Calculated properties

| Formula | Symmetry | Case | Method | Remark | Result | lab value |
|---|---|---|---|---|---|---|
| BaMn3As3 | #176 | (0001) facet, d_slab = 10.2 Å | PBEsol+DMFT | - | maximum long-time d-shell magnetic moment in the paramagnetic phase 1.153 Bohr magnetons; maximum instantaneous local moment of a d shell 2.276 Bohr magnetons; mass enhancement m*/m 2.234 | - |
| SrMg3La2 | #123 | (110) facet, d_slab = 11.3 Å | DFT-r2SCAN | doubtful | D(E) averaged from about 0.2 eV below to about 0.2 eV above EF 1.026 states/eV per atom | - |
| TiRuAl5 | #123 | Nb-on-Ti substitution, 1/4 substitution | DFT-r2SCAN | - | lattice parameter a 4.111 Å; lattice parameter c 6.644 Å; average bond length at the dopant site (12 nearest neighbors) 2.863 Å; relative change in mean atomic volume 0.127 % | - |
| ordered In0.25Ga0.75As | #25 | - | DFT-HSE06 | - | calculated largest Eg near the Fermi energy 0.938 eV; calculated HOMO-LUMO energy gap ΔEHL 0.938 eV | In0.25Ga0.75As (alloy, F-43m): band gap = 1.18 eV (film, strained on GaAs, optical measurement) |